compound  space group  case  method  result
Sc3NbN4  Pm-3m  spin-orbit: if heavy  phonons alone in r2SCAN, at 300 K  phonon-limited electrical resistivity at 300 K (r2SCAN, including any spin-orbit correction) 21.49 micro-ohm cm; r2SCAN electron mean free path at 300 K, including any spin-orbit correction 5.8 nm
Pt3Zn2Ga  Pmmm  spin-orbit: if heavy  the Boltzmann equation for a metal (on r2SCAN's electron-phonon coupling, with PBEsol's spin-orbit correction)  phonon-limited electrical resistivity at 300 K (r2SCAN, including any spin-orbit correction) 6.67 micro-ohm cm; ρph(300 K) along the most conductive axis 4.84 micro-ohm cm; electrical resistivity anisotropy ratio (max/min) 1.84; r2SCAN electron mean free path at 300 K, including any spin-orbit correction 22.1 nm; r2SCAN Drude scattering time τ of electrons at 300 K, including any SOC correction 15.6 fs; r2SCAN resistivity of a square wire of width 8 nm at 300 K, including any spin-orbit correction 14.9 micro-ohm cm
Pt5Te6  R-3m  spin-orbit: if heavy  the Boltzmann equation for a metal (on r2SCAN's electron-phonon coupling, with PBEsol's spin-orbit correction)  phonon-limited electrical resistivity at 300 K (r2SCAN, including any spin-orbit correction) 26.45 micro-ohm cm; ρph(300 K) along the most conductive axis 19.35 micro-ohm cm; electrical resistivity anisotropy ratio (max/min) 5.16; r2SCAN electron mean free path at 300 K, including any spin-orbit correction 8.1 nm; r2SCAN Drude scattering time τ of electrons at 300 K, including any SOC correction 12.7 fs; r2SCAN resistivity of a square wire of width 8 nm at 300 K, including any spin-orbit correction 34.1 micro-ohm cm
Mg4Ta2WAu5  P4/mmm  spin-orbit: if heavy  the Boltzmann equation for a metal (on r2SCAN's electron-phonon coupling, with PBEsol's spin-orbit correction)  phonon-limited electrical resistivity at 300 K (r2SCAN, including any spin-orbit correction) 24.00 micro-ohm cm; r2SCAN electron-phonon resistivity at 300 K in the lowest-resistivity direction, including any SOC correction 17.69 micro-ohm cm; resistivity anisotropy ρ_max/ρ_min (r2SCAN, with any spin-orbit correction) 4.75; r2SCAN electron mean free path at 300 K, including any spin-orbit correction 6.5 nm; r2SCAN Drude scattering time τ of electrons at 300 K, including any SOC correction 7.5 fs; r2SCAN resistivity of a square wire of width 8 nm at 300 K, including any spin-orbit correction 27.2 micro-ohm cm
ScMg4Al3B16  P6/mmm  spin-orbit: if heavy  phonons alone in r2SCAN, at 300 K  phonon-limited electrical resistivity at 300 K (r2SCAN, including any spin-orbit correction) 7.01 micro-ohm cm; r2SCAN electron mean free path at 300 K, including any spin-orbit correction 29.2 nm
Mg2AgIn  P4/mmm  spin-orbit: if heavy  phonons alone in r2SCAN, at 300 K  phonon-limited electrical resistivity at 300 K (r2SCAN, including any spin-orbit correction) 8.24 micro-ohm cm; r2SCAN electron mean free path at 300 K, including any spin-orbit correction 13.5 nm
TaVC  P3m1  spin-orbit: if heavy  the Boltzmann equation for a metal (on r2SCAN's electron-phonon coupling, with PBEsol's spin-orbit correction)  phonon-limited electrical resistivity at 300 K (r2SCAN, including any spin-orbit correction) 27.98 micro-ohm cm; r2SCAN electron-phonon resistivity at 300 K in the lowest-resistivity direction, including any SOC correction 24.26 micro-ohm cm; resistivity anisotropy ρ_max/ρ_min (r2SCAN, with any spin-orbit correction) 1.25; r2SCAN electron mean free path at 300 K, including any spin-orbit correction 11.1 nm; Drude transport lifetime τtr at T = 300 K 25.4 fs; r2SCAN resistivity of a square wire of width 8 nm at 300 K, including any spin-orbit correction 52.8 micro-ohm cm
InTe  P6_3/mmc  spin-orbit: if heavy  the Boltzmann equation for a metal (on r2SCAN's electron-phonon coupling, with PBEsol's spin-orbit correction)  phonon-limited electrical resistivity at 300 K (r2SCAN, including any spin-orbit correction) 29.72 micro-ohm cm; r2SCAN electron-phonon resistivity at 300 K in the lowest-resistivity direction, including any SOC correction 19.85 micro-ohm cm; resistivity anisotropy ρ_max/ρ_min (r2SCAN, with any spin-orbit correction) 1.99; r2SCAN electron mean free path at 300 K, including any spin-orbit correction 7.3 nm; r2SCAN Drude scattering time τ of electrons at 300 K, including any SOC correction 7.7 fs; r2SCAN resistivity of a square wire of width 8 nm at 300 K, including any spin-orbit correction 33.0 micro-ohm cm
AlB2  P6/mmm  spin-orbit: if heavy  phonons alone in r2SCAN, at 300 K  phonon-limited electrical resistivity at 300 K (r2SCAN, including any spin-orbit correction) 3.96 micro-ohm cm; r2SCAN electron mean free path at 300 K, including any spin-orbit correction 27.3 nm
Mg4RhCu  I422  spin-orbit: if heavy  phonons alone in r2SCAN, at 300 K  phonon-limited electrical resistivity at 300 K (r2SCAN, including any spin-orbit correction) 15.35 micro-ohm cm; r2SCAN electron mean free path at 300 K, including any spin-orbit correction 20.0 nm
ordered Ta2.5Nb0.5Re2  P4/mmm  spin-orbit: if heavy  the Boltzmann equation for a metal (on r2SCAN's electron-phonon coupling, with PBEsol's spin-orbit correction)  phonon-limited electrical resistivity at 300 K (r2SCAN, including any spin-orbit correction) 4.62 micro-ohm cm; ρph(300 K) along the most conductive axis 3.92 micro-ohm cm; electrical resistivity anisotropy ratio (max/min) 1.83; r2SCAN electron mean free path at 300 K, including any spin-orbit correction 38.6 nm; r2SCAN Drude scattering time τ of electrons at 300 K, including any SOC correction 45.2 fs; r2SCAN resistivity of a square wire of width 8 nm at 300 K, including any spin-orbit correction 23.8 micro-ohm cm
L10 PdZn  P4/mmm  spin-orbit: if heavy  phonons alone in r2SCAN, at 300 K  phonon-limited electrical resistivity at 300 K (r2SCAN, including any spin-orbit correction) 3.86 micro-ohm cm; r2SCAN electron mean free path at 300 K, including any spin-orbit correction 31.4 nm
Ca3MgAg3  Cmcm  spin-orbit: if heavy  phonons alone in r2SCAN, at 300 K  phonon-limited electrical resistivity at 300 K (r2SCAN, including any spin-orbit correction) 15.78 micro-ohm cm; r2SCAN electron mean free path at 300 K, including any spin-orbit correction 10.6 nm
Pt7Se8  P-3m1  spin-orbit: if heavy  the Boltzmann equation for a metal (on r2SCAN's electron-phonon coupling, with PBEsol's spin-orbit correction)  phonon-limited electrical resistivity at 300 K (r2SCAN, including any spin-orbit correction) 34.40 micro-ohm cm; ρph(300 K) along the most conductive axis 24.21 micro-ohm cm; electrical resistivity anisotropy ratio (max/min) 8.96; r2SCAN electron mean free path at 300 K, including any spin-orbit correction 5.4 nm; r2SCAN Drude scattering time τ of electrons at 300 K, including any SOC correction 10.4 fs; r2SCAN resistivity of a square wire of width 8 nm at 300 K, including any spin-orbit correction 34.9 micro-ohm cm
Sc2NS  P6_3/mmc  spin-orbit: if heavy  phonons alone in r2SCAN, at 300 K  phonon-limited electrical resistivity at 300 K (r2SCAN, including any spin-orbit correction) 26.87 micro-ohm cm; r2SCAN electron mean free path at 300 K, including any spin-orbit correction 5.9 nm
ScZr3Ru4  Im-3m  spin-orbit: if heavy  phonons alone in r2SCAN, at 300 K  phonon-limited electrical resistivity at 300 K (r2SCAN, including any spin-orbit correction) 3.86 micro-ohm cm; r2SCAN electron mean free path at 300 K, including any spin-orbit correction 41.4 nm
Ba2NbO4  P4/mmm  spin-orbit: if heavy  phonons alone in r2SCAN, at 300 K  phonon-limited electrical resistivity at 300 K (r2SCAN, including any spin-orbit correction) 24.70 micro-ohm cm; r2SCAN electron mean free path at 300 K, including any spin-orbit correction 12.5 nm
YAg3  Pmmn  spin-orbit: if heavy  phonons alone in r2SCAN, at 300 K  phonon-limited electrical resistivity at 300 K (r2SCAN, including any spin-orbit correction) 16.23 micro-ohm cm; r2SCAN electron mean free path at 300 K, including any spin-orbit correction 11.2 nm
cubic Zr2C  Fd-3m  spin-orbit: if heavy  phonons alone in r2SCAN, at 300 K  phonon-limited electrical resistivity at 300 K (r2SCAN, including any spin-orbit correction) 20.63 micro-ohm cm; r2SCAN electron mean free path at 300 K, including any spin-orbit correction 13.3 nm